formula & symmetry & theory & result \\
\hline
Rb$_{2}$CdGeSe$_{4}$ & I-42m, #121 & r2SCAN+rVV10 & volume 28.9 Å³ per atom \\
LiCo$_{3}$S$_{4}$ & I-42m, #121 & r²SCAN & energy of formation -0.63 eV per atom \\